Computed values

Formula  Space group  Functional  Remark  Formation energy [eV/atom]
Mn2Pb3Se3Te2  R-3m  r²SCAN  -  -0.61
Co3CuNi4  Cm  HSE  doubtful: it includes the strain energy of another functional's geometry  -0.05
Sr2Pd4As3Bi  P-4m2  LAK  doubtful: it includes the strain energy of another functional's geometry  -0.62
TaNiSi3  P2/m  MACE-MPA-0 (machine-learned potential)  doubtful: it relaxed to a cell whose proportions differ from the given one's by over 8%  -0.24
Ca4Ni4Si3Ge  R3  MACE-MPA-0 (machine-learned potential)  -  -0.55
CaGeTe2O8  R-3m  MACE-MPA-0 (machine-learned potential)  -  -1.37
Cu2Cr3NbS8  R-3m  HSE  -  -0.93
BaCuAsF  P4/nmm  PET-MAD-S 1.6 (machine-learned potential)  -  -1.96
Ba6InAu  I4/mmm  GGA-PBEsol  -  -0.27
C12H10I2CdN2O4  P-1  r²SCAN+D3(BJ)  -  -0.41
C7H6N4O  P-1  HSE06+D3(BJ)  doubtful: it includes the strain energy of another functional's geometry  0.10
GaBN2  P3m1  SCAN  -  -0.49
ScSbRu2O6  C2/m  MACE-MPA-0 (machine-learned potential)  -  -1.27
VPbGe  P3112  PET-OMat-S (machine-learned potential)  -  0.34
LuNi2Al3  P6/mmm  GGA-PBE  -  -0.65
RbAuC2  P42/mmc  HSE  -  0.17
Sb3GaPAs3  Cm  DFT-LDA  doubtful: it includes the strain energy of another functional's geometry  0.12
CaV2In4  I4/mmm  r²SCAN+rVV10  not the ground state  -0.15
CuGa4AlTe8  P-42m  rVV10  doubtful: it includes the strain energy of another functional's geometry  -0.28
Y2Ag5Si2  P4/mmm  vdW-DF3-opt1  -  -0.26
Hf3Zr3PdSb2  P-62m  r²SCAN  -  -0.67
Sn3Ge12C  P3m1  SCAN+rVV10  -  0.27
RhIn2  Fm-3m  BEEF-vdW  -  -0.26
Ti6Al2O  P-3m1  GGA-PBEsol  -  -0.90